| crystal | symmetry | case | theory | remark | result |
|---|---|---|---|---|---|
| Al3Y | P63/mmc, #194 | V_Al–V_Y complex | r2SCAN + transition-state theory with r2SCAN vibrations | this method missed its lab check on diffusion in compounds; a lower path may exist | lg D of the defect itself, ⊥ c, 300 °C, D in cm² s⁻¹ -22.7 |
| the Cu adatom on Al/Cu-terminated C2/m CuAl(100) | - | ideal cut, lowest-energy termination, cell with β = 125° | PBEsol + transition-state theory with r2SCAN vibrations | the same calculation in r2SCAN missed its lab check on pure metals' adatoms; a lower form of the defect may exist; this ideal face wouldn't be stable in equilibrium | log10 of the defect diffusivity along [0-10] in cm²/s at 300 °C -5.5; log10 of the surface-layer thickness–diffusivity product for mass transport (δD, cm^3 s^-1), 100 °C, along [0-10], at exact stoichiometry -25.2; log10 of the surface-layer thickness–diffusivity product for mass transport (δD, cm^3 s^-1), 300 °C, along [0-10], at exact stoichiometry -20.1; log10 of the surface-layer thickness–diffusivity product for mass transport (δD, cm^3 s^-1), 400 °C, along [0-10], at exact stoichiometry -18.7 |
| Si vacancy on Pt-terminated I4/mmm Pt2Si(101) | - | unreconstructed, termination with the lowest surface energy | RPBE + transition-state theory with r2SCAN vibrations | the same calculation in r2SCAN missed its lab check on pure metals' adatoms; a lower path may exist; this ideal face wouldn't be stable in equilibrium | decimal logarithm of the defect diffusivity in cm²/s for surface migration across [010] at 300 °C -18.5; log₁₀ δD (surface mass transport, cm³/s, 100 °C, across [010], stoichiometric) -55.9; log₁₀ δD (surface mass transport, cm³/s, 300 °C, across [010], stoichiometric) -38.8; log₁₀ δD (surface mass transport, cm³/s, 400 °C, across [010], stoichiometric) -34.0 |
| Al4Ca | I4/mmm, #139 | Ca vacancy | RPBE + transition-state theory with r2SCAN vibrations | the same calculation in r2SCAN missed its lab check on diffusion in compounds; a lower path may exist | lg D of the defect itself, ⊥ c, 300 °C, D in cm² s⁻¹ -23.0 |
| Ca adatom on CaSi(001) (CrB prototype, Ca/Si termination) | - | ideal bulk-truncated surface | RPBE + transition-state theory with r2SCAN vibrations | the same calculation in r2SCAN missed its lab check on pure metals' adatoms; this ideal face wouldn't be stable in equilibrium | decimal logarithm of the defect diffusivity in cm²/s for surface migration across [100] at 300 °C -8.9; log₁₀ δD (surface mass transport, cm³/s, 100 °C, across [100], stoichiometric) -28.0; log₁₀ δD (surface mass transport, cm³/s, 300 °C, across [100], stoichiometric) -21.7; log₁₀ δD (surface mass transport, cm³/s, 400 °C, across [100], stoichiometric) -20.0 |
| Al adatom on Ru2Al3(110) (Os2Al3 prototype, Al/Ru termination) | - | ideal bulk-truncated surface | PBEsol + transition-state theory with r2SCAN vibrations | the same calculation in r2SCAN missed its lab check on pure metals' adatoms; a lower path may exist; this ideal face wouldn't be stable in equilibrium; uses lower magnetic states in which it wasn't relaxed | decimal logarithm of the defect diffusivity in cm²/s for surface migration across [-110] at 300 °C -22.0 |
| NbSi2 | P6222, #180 | Nb interstitial | r2SCAN + transition-state theory with r2SCAN vibrations | this method missed its lab check on diffusion in compounds; a lower path may exist | lg D of the defect itself, ⊥ c, 300 °C, D in cm² s⁻¹ -12.8 |
| Ti5Si3 | P63/mcm, #193 | Ti interstitial | PBEsol + transition-state theory with r2SCAN vibrations | the same calculation in r2SCAN missed its lab check on diffusion in compounds; its lowest form is Ti on Si's site plus Si interstitial | base-10 logarithm of the c-axis defect diffusivity in cm²/s at 300 °C -7.2 |
| RhSi | Pnma, #62 | Rh vacancy | r2SCAN + transition-state theory with r2SCAN vibrations | this method missed its lab check on diffusion in compounds; a lower path may exist | base-10 logarithm of the c-axis defect diffusivity in cm²/s at 300 °C -29.6 |
| Ru2Si | Pnma | interstitial Si | PBEsol + transition-state theory with r2SCAN vibrations | the same calculation in r2SCAN missed its lab check on diffusion in compounds; a lower path may exist | base-10 logarithm of the c-axis defect diffusivity in cm²/s at 300 °C -9.8 |
| surface vacancy on fcc Al(110) | - | ideal bulk-truncated surface | r2SCAN + transition-state theory with r2SCAN vibrations | this method missed its lab check on pure metals' adatoms; this ideal face wouldn't be stable in equilibrium | log10 of the defect diffusivity along [-110] in cm²/s at 300 °C -6.5 |
| Al2Ti | Cmmm | interstitial Ti, with the a axis shorter than b | r2SCAN + transition-state theory with r2SCAN vibrations | this method missed its lab check on diffusion in compounds; a lower path may exist; uses lower magnetic states in which it wasn't relaxed | log10 of the defect diffusion coefficient along the b axis in cm²/s at 300 °C -20.6 |
| TiSi2 | Cmcm | interstitial Si | RPBE + transition-state theory with r2SCAN vibrations | the same calculation in r2SCAN missed its lab check on diffusion in compounds | base-10 logarithm of the c-axis defect diffusivity in cm²/s at 300 °C -9.6 |
| HfSi | Pnma | Hf-Si divacancy | r2SCAN + transition-state theory with r2SCAN vibrations | this method missed its lab check on diffusion in compounds; a lower path may exist | base-10 logarithm of the c-axis defect diffusivity in cm²/s at 300 °C -21.2 |
| Al3Zr | Pm-3m, #221 | V_Al–V_Zr complex | RPBE + transition-state theory with r2SCAN vibrations | the same calculation in r2SCAN missed its lab check on diffusion in compounds; a lower path may exist | lg D of the migrating defect, D in cm² s⁻¹, 300 °C -20.1 |
| Si vacancy on Si-terminated fluorite CoSi2(311) | - | unreconstructed, termination with the lowest surface energy | r2SCAN + transition-state theory with r2SCAN vibrations | this method missed its lab check on pure metals' adatoms; the vibrations may not be converged with the k-points; a lower path may exist; this ideal face wouldn't be stable in equilibrium | decimal logarithm of the defect diffusivity in cm²/s for surface migration across [0-11] at 300 °C -12.8; log₁₀ δD (surface mass transport, cm³/s, 100 °C, across [0-11], stoichiometric) -32.5; log₁₀ δD (surface mass transport, cm³/s, 300 °C, across [0-11], stoichiometric) -24.6; log₁₀ δD (surface mass transport, cm³/s, 400 °C, across [0-11], stoichiometric) -22.3 |
| Al surface vacancy on Al/Sc-terminated L1_2-Al3Sc(211) | - | unreconstructed, termination with the lowest surface energy | PBEsol + transition-state theory with r2SCAN vibrations | the same calculation in r2SCAN missed its lab check on pure metals' adatoms | log10 of the defect diffusivity along [01-1] in cm²/s at 300 °C -10.6; log10 of the surface-layer thickness–diffusivity product for mass transport (δD, cm^3 s^-1), 100 °C, along [01-1], at exact stoichiometry -33.3; log10 of the surface-layer thickness–diffusivity product for mass transport (δD, cm^3 s^-1), 300 °C, along [01-1], at exact stoichiometry -24.7; log10 of the surface-layer thickness–diffusivity product for mass transport (δD, cm^3 s^-1), 400 °C, along [01-1], at exact stoichiometry -22.3 |
| Al monovacancy on the Ca termination of C15-type Al2Ca(311) | - | unreconstructed, termination with the lowest surface energy | RPBE + transition-state theory with r2SCAN vibrations | the same calculation in r2SCAN missed its lab check on pure metals' adatoms; a lower path may exist; this ideal face wouldn't be stable in equilibrium | decimal logarithm of the defect diffusivity in cm²/s for surface migration across [0-11] at 300 °C -14.2; log₁₀ δD (surface mass transport, cm³/s, 100 °C, across [0-11], stoichiometric) -32.0; log₁₀ δD (surface mass transport, cm³/s, 300 °C, across [0-11], stoichiometric) -23.7; log₁₀ δD (surface mass transport, cm³/s, 400 °C, across [0-11], stoichiometric) -21.5 |
| Ru-site vacancy at the Ru/Si-terminated surface of the CsCl-type RuSi(110) slab | - | ideal bulk-truncated surface | r2SCAN + transition-state theory with r2SCAN vibrations | this method missed its lab check on pure metals' adatoms | log10 of the defect diffusivity along [001] in cm²/s at 300 °C -20.9; log10 of the surface-layer thickness–diffusivity product for mass transport (δD, cm^3 s^-1), 100 °C, along [001], at exact stoichiometry -41.2; log10 of the surface-layer thickness–diffusivity product for mass transport (δD, cm^3 s^-1), 300 °C, along [001], at exact stoichiometry -30.6; log10 of the surface-layer thickness–diffusivity product for mass transport (δD, cm^3 s^-1), 400 °C, along [001], at exact stoichiometry -27.7 |
| LaSi2 | I41/amd, #141 | La interstitial | RPBE + transition-state theory with r2SCAN vibrations | the same calculation in r2SCAN missed its lab check on diffusion in compounds; its lowest form is La on Si's site plus Si interstitial; a lower path may exist | lg D of the defect itself, ⊥ c, 300 °C, D in cm² s⁻¹ -10.1 |
| Pt vacancy on Al/Pt-terminated fluorite PtAl2(110) | - | ideal bulk-truncated surface | RPBE + transition-state theory with r2SCAN vibrations | the same calculation in r2SCAN missed its lab check on pure metals' adatoms; a lower path may exist; may not be converged with the cell's size; this ideal face wouldn't be stable in equilibrium | log10 of the defect diffusivity along [-110] in cm²/s at 300 °C -14.6; log10 of the surface-layer thickness–diffusivity product for mass transport (δD, cm^3 s^-1), 100 °C, along [-110], at exact stoichiometry -40.3; log10 of the surface-layer thickness–diffusivity product for mass transport (δD, cm^3 s^-1), 300 °C, along [-110], at exact stoichiometry -29.3; log10 of the surface-layer thickness–diffusivity product for mass transport (δD, cm^3 s^-1), 400 °C, along [-110], at exact stoichiometry -26.3 |
| Al2Sc | Fd-3m | Al vacancy | RPBE + transition-state theory with r2SCAN vibrations | the same calculation in r2SCAN missed its lab check on diffusion in compounds | lg D of the migrating defect, D in cm² s⁻¹, 300 °C -6.5 |
| the Mo adatom on bcc Mo(110) | - | ideal cut | PBEsol + transition-state theory with r2SCAN vibrations | the same calculation in r2SCAN missed its lab check | decimal logarithm of the defect diffusivity in cm²/s for surface migration across [001] at 300 °C -7.8; log10 of the mass-transport surface diffusion coefficient multiplied by layer thickness (δD, cm³/s) at 100 °C, ⊥ [001] -35.1; log10 of the mass-transport surface diffusion coefficient multiplied by layer thickness (δD, cm³/s) at 300 °C, ⊥ [001] -26.3; log10 of the mass-transport surface diffusion coefficient multiplied by layer thickness (δD, cm³/s) at 400 °C, ⊥ [001] -23.8 |
| NiSi | Pnma | Ni vacancy | RPBE + transition-state theory with r2SCAN vibrations | the same calculation in r2SCAN missed its lab check on diffusion in compounds; a lower path may exist | base-10 logarithm of the a-axis defect diffusivity in cm²/s at 300 °C -19.8 |
| vacant W site on the (310) facet of bcc W | - | ideal bulk-truncated surface | PBEsol + transition-state theory with r2SCAN vibrations | the same calculation in r2SCAN missed its lab check on pure metals' adatoms | log10 of the defect diffusivity along [001] in cm²/s at 300 °C -20.2; log10(δD_s / cm³ s⁻¹) at 100 °C along [001] -42.2; log10(δD_s / cm³ s⁻¹) at 300 °C along [001] -31.0; log10(δD_s / cm³ s⁻¹) at 400 °C along [001] -27.9 |
| YSi | Cmcm, #63 | Si interstitial | r2SCAN + transition-state theory with r2SCAN vibrations | this method missed its lab check on diffusion in compounds; a lower path may exist | base-10 logarithm of the c-axis defect diffusivity in cm²/s at 300 °C -9.0 |
| the Ta vacancy on Si-terminated CuAl2-type Ta2Si(211) | - | top atoms shifted to the lowest form found in the cut's own cell | r2SCAN + transition-state theory with r2SCAN vibrations | this method missed its lab check on pure metals' adatoms; a lower path may exist; a lower form of the defect may exist; may include the magnetism of the slab's underside; uses lower magnetic states in which it wasn't relaxed; this form of the face wouldn't be stable in equilibrium | log10 of the defect diffusivity along [-111] in cm²/s at 300 °C -39.8; log10 of the surface-layer thickness–diffusivity product for mass transport (δD, cm^3 s^-1), 100 °C, along [-111], at exact stoichiometry -88.4; log10 of the surface-layer thickness–diffusivity product for mass transport (δD, cm^3 s^-1), 300 °C, along [-111], at exact stoichiometry -61.0; log10 of the surface-layer thickness–diffusivity product for mass transport (δD, cm^3 s^-1), 400 °C, along [-111], at exact stoichiometry -53.4 |
| Al adatom on Al-terminated fluorite AuAl2(111) | - | unreconstructed, termination with the lowest surface energy | PBEsol + transition-state theory with r2SCAN vibrations | the same calculation in r2SCAN missed its lab check on pure metals' adatoms; this ideal face wouldn't be stable in equilibrium | log10 D of the defect itself, not weighted by its concentration, in cm²/s at 300 °C -8.8 |
| ScSi | Cmcm, #63 | Si vacancy | r2SCAN + transition-state theory with r2SCAN vibrations | this method missed its lab check on diffusion in compounds; a lower path may exist | base-10 logarithm of the a-axis defect diffusivity in cm²/s at 300 °C -34.9 |
| Cu2Al3 | P-3m1 | Al on Cu's site paired with one Cu vacancy | r2SCAN + transition-state theory with r2SCAN vibrations | this method missed its lab check on diffusion in compounds; a lower path may exist | base-10 logarithm of the c-axis defect diffusivity in cm²/s at 300 °C -16.3 |
| Zr2Si | I4/mcm, #140 | Zr vacancy | RPBE + transition-state theory with r2SCAN vibrations | the same calculation in r2SCAN missed its lab check on diffusion in compounds | base-10 logarithm of the c-axis defect diffusivity in cm²/s at 300 °C -15.5 |
| adsorbed atomic Nb on Al-terminated Al3Nb(110) (D0_22 structure) | - | unreconstructed, termination with the lowest surface energy | RPBE + transition-state theory with r2SCAN vibrations | the same calculation in r2SCAN missed its lab check on pure metals' adatoms; its lowest form is Nb on Al's site plus Al adatom; uses lower magnetic states in which it wasn't relaxed | decimal logarithm of the defect diffusivity in cm²/s for surface migration across [-110] at 300 °C -14.6; log₁₀ δD (surface mass transport, cm³/s, 100 °C, across [-110], stoichiometric) -53.8; log₁₀ δD (surface mass transport, cm³/s, 300 °C, across [-110], stoichiometric) -38.0; log₁₀ δD (surface mass transport, cm³/s, 400 °C, across [-110], stoichiometric) -33.6 |